DFT results

YPt₉Ga₂ intermetallic [P4/mmm] / HSE06 / density of states within about 0.4 eV of the Fermi level 0.458 states/eV per atom
YSc₂Pt₉ intermetallic [P4/mmm], Sc-site W, substitution level 1/4 / PBEsol / density of states within about 0.4 eV of the Fermi level 0.490 states/eV per atom
Au6Ag [P4/mmm], Pt substituting for Au (12-fold site), 1 in 24 / r2SCAN / density of states within about 0.4 eV of the Fermi level 0.263 states/eV per atom
Pd₅Ag₃ intermetallic [Cmmm] / OFR2 / density of states within about 0.4 eV of the Fermi level 0.877 states/eV per atom
Ni₂CuAl₃ intermetallic [P4/mmm] / r2SCAN / density of states within about 0.4 eV of the Fermi level 0.288 states/eV per atom
La₂Ir₃AgGa₄ intermetallic [P4̄m2], neutral Ga vacancy (site 2 of 3), calculated in a cell of 30 atoms / r2SCAN / density of states within about 0.4 eV of the Fermi level 0.610 states/eV per atom
Ag₇Al intermetallic [C2/m], neutral Al antisite on the Ag site (next to 12 Ag), calculated in a cell of 32 atoms / BEEF-vdW / density of states within about 0.4 eV of the Fermi level 0.288 states/eV per atom
Ta₂Ru intermetallic [Fmmm] / r2SCAN (remark: doubtful: the average over energy may be far from the value at the Fermi level itself, and can even change the other way) / density of states within about 0.4 eV of the Fermi level 0.776 states/eV per atom